We ran PBE on 3C-SiC (space group F-43m) (+3% biaxial strain in the (110) plane) and found that its hole conductivity effective mass (directional harmonic mean) is 0.489 m_0, its total energy per atom referenced to zero strain is 29.27 meV per atom and its direction-averaged in-plane stress σip (positive for tension) is 14.75 GPa. Experimentally, unstrained SiC (3C, F-43m) has a hole mass of 0.45 m_e.

We ran r2SCAN on CsCl-type YRh and found that its directionally averaged bare plasma frequency is 4.518 eV and its orientationally averaged ρλ figure of merit is 15.08 10⁻¹⁶ Ω m².